First-principles data

## gas-phase protolysis Pt(CH3)2(NH2)Cp + NH3 → Pt(CH3)(NH2)2Cp + CH4
ωB97X-D3(BJ) results
newly formed Pt–N bond distance in product 1: 2.02 angstrom
Mayer bond order of the new Pt-N bond in the first product: 0.86
Hirshfeld charge q(Pt) in the first product: 0.56 e
H-C bond length in the second product (bond formed by the reaction): 1.10 angstrom
H–C Mayer bond order in the second product (new bond): 1.00